compound; case; functional; remark; lowest segregation energy E_seg,min with respect to the most stable solute site in bulk Al (negative if bound) [eV]
Zn-doped Σ5 (310)[001] symmetric tilt grain boundary in fcc Al; number of solute atoms per unit GB area = 0.99 nm⁻²; GGA-PBEsol; the same calculation in r2SCAN missed its lab check; -0.15